Crystal; Symmetry; Theory; Result
NaLiSn2S4; Fmm2, No. 42; r²SCAN; "interband ε2 (3 eV) 3.1; interband ε2 (5 eV) 5.9"
Hf2NbN3; C2/m, No. 12; r²SCAN; "states at Fermi level with spin-orbit coupling 0.33 per eV per atom; cohesive energy with spin-orbit coupling 7.11 eV/atom"
Ba2CaPt4Ga3; P-4m2, No. 115; r²SCAN; "mean Bader basin volume (Ba) 24.9 Å³; mean Bader basin volume (Ca) 13.2 Å³; mean Bader basin volume (Pt) 27.5 Å³; mean Bader basin volume (Ga) 16.8 Å³"
Cu8Zn2Al; C2/m; r²SCAN; "reflectance (450 nm) 41 %; reflectance (550 nm) 77 %; reflectance (633 nm) 92 %; reflectance (650 nm) 93 %"
HoPaS4; P2/m, No. 10; r²SCAN+rVV10; "hole density of states mass 1.9 m_e; effective density of valence states at 300 K 6.4e+19 per cm³; distance to the next valence band 0.50 eV"
Pd5As; C2/m, No. 12; r²SCAN; "interband ε2 (3 eV) 11; interband ε2 (5 eV) 6.3"
NaIrAs; P4/nmm; r²SCAN; states at the Fermi level 0.64 per eV per atom
Ra2CaC6O6N6; R-3, No. 148; r²SCAN; volume 13 Å³ per atom